Calculated properties

crystal; symmetry; case; functional; remark; result
monoclinic Cu2GeTe3; Cm, #8; Pd(Cu) center, 1 in 10; SG4; doubtful: it includes the strain energy of another functional's geometry; energy of substitution -0.04 eV
MgPt3; I4/mmm; neutral Pt-on-Mg antisite, 32-atom cell; revTPSS; -; electronic density of states near the Fermi level (within about 0.4 eV) 0.775 states/eV per atom
AlNiCoRu; -; slab cut parallel to the (100) plane, about 7 Å thick, with Pt for the outermost Al; HSE12s; doubtful; work function Φ 4.48 eV
Co2PdNi; P-6m2; (11-20) surface, 7.7 Å film; PBEsol; -; "electronic density of states near the Fermi level (within about 0.2 eV) 1.194 states/eV per atom; spin polarisation in the vicinity of the Fermi level -78.44 %; maximum site-projected spin moment 1.981 μ_B"
trigonal GaTl2LiF6; P-3m1, #164; neutral Ga(Tl) center, 30-atom cell, from the pure elements; MACE-MPA-0 (machine-learned potential); -; ΔE_f 0.52 eV
PdRhAs; -; slab cut parallel to the (10-10) plane, about 11 Å thick (on the ordered crystal's own axes), with Ni for the outermost Pd; PBEsol; -; "mean NN distance 2.419 Å; out-of-plane distance between the outermost atoms 9.300 Å; nearest-neighbor distance between a substituted site and the rest of the film 2.315 Å"
orthorhombic Ni2RhNb; Pmmn, #59; (100) facet, 8.5 Å film; HSE06; -; work function Φ 4.94 eV
RhSn2; I4/mcm; Bi substituting for Sn, 1 in 16; r2SCAN; -; "lattice constant a 6.446 Å; c lattice constant 5.753 Å; average nearest-neighbor distance at the 15-coordinate dopant site 3.273 Å; ΔV_atom/V_atom 1.122 %"
cubic Al2Pd; Fm-3m, #225; Ca(Pd) center, 12.5% Ca; r2SCAN; -; "lattice constant a 6.071 Å; average nearest-neighbor distance at the 8-coordinate dopant site 3.315 Å; ΔV_atom/V_atom 8.826 %"
tetragonal Cu2Ca3O4Br2; I4/mmm, #139; neutral Ca(i) center, 33-atom cell; r²SCAN+D3(BJ); -; maximum atomic displacement in the host lattice 2.349 Å
trigonal CV2; P-3m1, #164; Cd(V) center, 1 in 18; r2SCAN; -; energy of substitution 3.72 eV
monoclinic WScN3; P21/m, #11; -; PBEsol; -; theoretical band gap 1.44 eV
BaHfS3; Pnma; (001) surface, 13.8 Å film; PET-OMat-S (machine-learned potential); -; surface formation energy 0.49 J m-2
Ba3LaS4; P2/c; (110) surface, 11.1 Å film; PBEsol; -; surface formation energy 0.61 J m-2
ZrTi2C3; I4/mmm; -; LDA; doubtful: it includes the strain energy of another functional's geometry; E_form -0.83 eV atom⁻¹
monoclinic Cu8YMg3; Cm, #8; -; r2SCAN; -; "lattice constant a 8.618 Å; unit cell dimension b 4.968 Å; c lattice constant 8.730 Å"
tetragonal CuAgRb2Br4Cl2; I4/mmm, #139; -; HSE06; -; "theoretical largest eigenvalue gap in the neighborhood of the Fermi level 2.690 eV; theoretical occupied-unoccupied gap 0.357 eV"
CaNi4Sn2; I4/mcm; -; r²SCAN+SOC; -; electronic density of states near the Fermi level (within about 0.4 eV) 0.645 states/eV per atom
tetragonal Nb2HfSi2; P4/mbm, #127; (101) facet, 10.8 Å film; HSE06; -; theoretical band gap 0.00 eV
PtV2Te6; C2/m; sheet, 2 layers; r²SCAN+D3(BJ); -; cleavage energy E_cl 0.50 J m-2
trigonal HgSbP; P3m1, #156; -; PBEsol+D3; -; "electronic density of states near the Fermi level (within about 0.2 eV) 0.294 states/eV per atom; ⟨v_F⟩ 9.598 10⁵ m/s"
monoclinic PdCoY4; C2/c, #15; (001) facet, 10.2 Å film; HSE06; -; work function Φ 2.98 eV
ringwoodite (Mg2SiO4); -; Bi(Mg) center, 6.25% Bi; r2SCAN; -; "total magnetic moment per cell 1 μ_B; maximum site-projected spin moment 0.166 μ_B"
Y2O3; -; slab cut parallel to the (001) plane, about 13 Å thick, with Lu for the outermost Y; PBEsol; -; E_vac − E_VBM 4.73 eV